Computed values

r²SCAN run on [12̄10](101̄3) symmetric tilt GB (tilt axis, then GB plane) in hcp Zr finished: shortest Zr-Zr distance = 2.96 Å